1. amorphous multicomponent oxide with In, Ga and Zn cations in a mole ratio of 1:1:4, O atom (bonded to 1 Ga and 3 Zn; 3.09 Å from the defect) at an O vacancy (charge +2; the missing O was bonded to 1 In, 1 Ga and 2 Zn; nearest metals Ga at 2.0 Å, Zn at 2.1 Å, Zn at 2.6 Å, In at 2.7 Å and Zn at 3.2 Å): HSE06 on r2SCAN geometries (remark: such values missed their lab check; a learned potential made the glass; includes a lasting rearrangement of the glass) NQCC C_Q for ¹⁷O -2.74 MHz